DFT results

- gas-phase reaction Mo(iPrCp)2H2 + NH3 → Mo(iPrCp)H2(NH2) + iPrCpH: transition-state theory on ωB97M-V//PBE0-D3(BJ) (remark: not checked against measurements; the saddle lies below the separated products; the functionals disagree widely; the barrier from the reactants' complex may be much higher) log10 k_eff (s⁻¹) per molecule at 100 Pa co-reactant pressure and 200 °C -22.5, log10 k_eff (s⁻¹) per molecule at 100 Pa co-reactant pressure and 300 °C -18.2, log10 k_eff (s⁻¹) per molecule at 100 Pa co-reactant pressure and 400 °C -15.2